Within GGA-PBEsol, GaAlSTe2 (space group Cc) is found to have an incompressibility of 25 GPa. Cu2Al2Te3S (space group C2) was studied in PET-OMat-S (machine-learned potential), where its incompressibility equals 56 GPa. Within PET-OMAD-S (machine-learned potential), magnesium mercury zinc telluride (Mg2HgZnTe4) (space group Pmm2) is found to have an incompressibility of 39 GPa. Within rVV10, Hf2VSe4Te2 (space group P3m1) is found to have an incompressibility of 33 GPa. HfMoCN (space group Pmn2_1) was studied in PET-MAD-S 1.6 (machine-learned potential), where its incompressibility equals 282 GPa. Within GGA-PBEsol, V8NiPd2Pt (space group C2/m) is found to have an incompressibility of 221 GPa. V5Cr (space group P4/mmm) was studied in PET-OMat-S (machine-learned potential) (remark: doubtful: the cell is unstable against strain in DFT), where its incompressibility equals 178 GPa. Within PET-OMAD-S (machine-learned potential), Sc2SbSe (space group P4/mmm) is found to have an incompressibility of 78 GPa. Ga7P3As4 (space group R3m) was studied in GGA-PBEsol, where its incompressibility equals 76 GPa. SrInFeF6 (space group P3m1) was studied in SevenNet-0 (machine-learned potential), where its incompressibility equals 56 GPa. Within SevenNet-l3i5 (machine-learned potential), silver tungsten molybdenum oxide (Ag2W3Mo3O16) (space group C2) is found to have an incompressibility of 136 GPa. Within PET-MAD-S 1.6 (machine-learned potential), scandium titanium nitride (ScTi2N3) (space group P-3m1) is found to have an incompressibility of 242 GPa. Within MACE-MPA-0 (machine-learned potential), Pt2CuAl intermetallic (space group Pmmm) is found to have an incompressibility of 206 GPa. ScHgZnAl (space group F-43m) was studied in GGA-PBEsol, where its incompressibility equals 87 GPa. Within PET-MAD-S 1.6 (machine-learned potential), Al2AsSb (space group Pmm2) is found to have an incompressibility of 58 GPa. Within GGA-PBEsol, MgCaScIn intermetallic (space group F-43m) is found to have an incompressibility of 48 GPa.